First-principles data

With PBEsol, we obtain for the point defect Fe_Nb (site 2 of 2) in a sheet of Nb₂Mo₃Se₁₀ (1-in-4 replacement) an a-axis length of 3.293 Å, a b-axis length of 14.36 Å, a thickness d from the bottommost to the topmost atom of 3.434 Å, an average distance from the impurity site to the 6 nearest atoms of 2.411 Å and a relative change in area per atom of -2.108 %.
With r²SCAN, we obtain for the point defect Mg_Zn in Sc₄AgZn₂In [R-3m] (1-in-8 replacement) an a-axis length of 4.849 Å, a c lattice constant of 23.74 Å, an average distance from the impurity site to the 14 nearest atoms of 3.183 Å and a volume change per atom of 1.200 %.
Calculations on the point defect P_Se (site 2 of 5) in a sheet of ordered W₀.₄Mo₀.₆Se₂ (1-in-20 replacement) with HSE06 yield an a-axis length of 3.287 Å, a b-axis length of 28.50 Å, a thickness d from the bottommost to the topmost atom of 3.347 Å, an average distance from the impurity site to the 3 nearest atoms of 2.364 Å and a relative change in area per atom of 0.271 %.
Calculations on the point defect Ge_As in In₃P₂As [Pmm2] (1-in-4 replacement) with r²SCAN yield an a-axis length of 4.168 Å, a b-axis length of 12.70 Å, a c lattice constant of 6.037 Å, an average distance from the impurity site to the 4 nearest atoms of 2.612 Å and a volume change per atom of 0.089 %.
Calculations on Zr₆CO₂ [P-31m] with r²SCAN yield an a-axis length of 5.683 Å, a c lattice constant of 5.230 Å, a mass per unit volume of 6.712 g/cm3, an average nearest-neighbor distance ⟨d_NN⟩ of 2.291 Å and a mean interatomic distance between zirconium and its 3 nearest neighbouring atoms of 2.302 Å.
Calculations on the point defect Mo_Zr (14-fold site) in Zr₅Si₃ [Fmmm] (1-in-20 replacement) with r²SCAN yield an a-axis length of 9.783 Å, a b-axis length of 9.787 Å, a c lattice constant of 12.62 Å, an average distance from the impurity site to the 14 nearest atoms of 3.005 Å and a volume change per atom of -1.133 %.
Calculations on the point defect Ti_Sc (site 3 of 4) in ordered Sc₀.₆₂₅In₀.₃₇₅N [P2/m] (1-in-10 replacement) with r²SCAN yield an a-axis length of 6.400 Å, a b-axis length of 3.228 Å, a c lattice constant of 9.096 Å, an average distance from the impurity site to the 6 nearest atoms of 2.205 Å and a volume change per atom of -0.836 %.
With r²SCAN, we obtain for the point defect Rh_Ge in L12 Ni₃Ge [Pm-3m] (1-in-8 replacement) an a-axis length of 3.539 Å, an average distance from the impurity site to the 12 nearest atoms of 2.521 Å and a volume change per atom of 0.514 %.
Calculations on the point defect Au_V in scheelite lutetium vanadate (x_Au = 12.5%) with HSE06 (remark: doubtful: the cell's symmetry or starting geometry may have kept it from a lower structure) yield an a-axis length of 5.011 Å, a c lattice constant of 11.03 Å, an average distance from the impurity site to the 4 nearest atoms of 1.919 Å and a volume change per atom of 1.482 %.
With HSE06, we obtain for the point defect Ge_N in ZnCN₂ (zinc carbodiimide) [C2] (1-in-16 replacement) an a-axis length of 9.197 Å, a c lattice constant of 5.399 Å, an avg. dopant–NN distance of 1.874 Å and a volume change per atom of 6.044 %.
Calculations on the point defect Cl_Te in ordered NbSe₁.₅Te₀.₅ [P-6m2] (1-in-6 replacement) with r²SCAN+D3(BJ) yield an a-axis length of 3.485 Å, a c lattice constant of 26.42 Å, an average distance from the impurity site to the 3 nearest atoms of 2.527 Å and a volume change per atom of -0.824 %.
With r²SCAN, we obtain for BaCa₂LaNi [P4/mmm] an a-axis length of 5.911 Å and a c lattice constant of 5.333 Å.
With r²SCAN, we obtain for the point defect F_O in Sr₂ZrMnO₆ [Fm-3m] (1-in-24 replacement) (remark: not the ground state) an a-axis length of 7.954 Å, an average distance from the impurity site to the 2 nearest atoms of 2.081 Å and a volume change per atom of 1.573 %.
With r²SCAN, we obtain for the point defect Te_B in AlB2-type vanadium diboride (x_Te = 2.08%) an a-axis length of 3.023 Å, a c lattice constant of 3.056 Å, an average distance from the impurity site to the 3 nearest atoms of 2.084 Å and a volume change per atom of 3.951 %.
Calculations on a free-standing 2D crystal of MnCoNiSe₃ with r²SCAN (remark: doubtful) yield an a-axis length of 3.529 Å, a b-axis length of 10.61 Å and a thickness d from the bottommost to the topmost atom of 3.371 Å.
With r²SCAN, we obtain for Sb substituting for Bi in CaBiS2Cl [C2/m] (1 in 6) an a-axis length of 13.35 Å, a b-axis length of 4.003 Å, a c lattice constant of 9.999 Å, an average distance from the impurity site to the 5 nearest atoms of 2.764 Å and a volume change per atom of -0.144 %.